| compound | symmetry | functional | bulk modulus K [GPa] | experimental value |
|---|---|---|---|---|
| GaInP2 | P3m1 | DFT (LDA) | 78 | - |
| cubic KTO | - | DFT-PBEsol | 204 | bulk modulus 235 GPa (cubic perovskite, adiabatic) |